Computed values

Calculations on FeVSbO6 [P42nm] with r2SCANh yield a calculated E_gap of 2.37 eV.